DFT results

- Zr2Rh5Ir intermetallic [Pbam, No. 55], 193Ir nuclear gamma resonance (NGR) spectrum: r²SCAN QS(Ir) -1.37 mm/s, main component V_zz of the EFG tensor at Ir -8.88 ×10²¹ V/m², Ir-site field-gradient asymmetry parameter 0.03
- KTiPSe5 [C2/m, No. 12]: r2SCAN+rVV10 shifted to the HSE06 gap α_dir(589 nm) 16 per μm
- NbIr contact to 6H-SiC(0001): r²SCAN areal energy density of the interface 0.18 J m-2
- ordered Mg0.2Cd0.8Te [R3m, No. 160]: r2SCAN+rVV10 rms thermal displacement of Mg atoms parallel to c at 298 K 0.152 Å, rms displacement of Mg perpendicular to c at 298 K 0.147 Å, rms thermal displacement of Cd atoms parallel to c at 298 K 0.166 Å, rms displacement of Cd perpendicular to c at 298 K 0.161 Å, rms thermal displacement of Te atoms parallel to c at 298 K 0.144 Å, rms displacement of Te perpendicular to c at 298 K 0.140 Å
- cobalt nickel germanide (Co14NiGe) [Amm2, No. 38]: r2SCAN + SOC Ni orbital magnetic moment (spin quantization axis along b) 0.033 μB
- tin(100) bonded to rock salt-structured magnesium oxide (001): r2SCAN+rVV10 vertical distance across the interface 3.10 Å
- IrPt2Ge4 [C2/m], 193Ir Mössbauer spectrum: r²SCAN QS(Ir) 3.66 mm/s, main component V_zz of the EFG tensor at Ir 21.8 ×10²¹ V/m², Ir-site field-gradient asymmetry parameter 0.75
- Rb3OsO4(OH)2 [P21/m], 189Os Mössbauer spectrum: r²SCAN quadrupolar coupling constant at the Os nucleus -9.01 mm/s, main component V_zz of the EFG tensor at Os -12.6 ×10²¹ V/m², Os-site field-gradient asymmetry parameter 0.62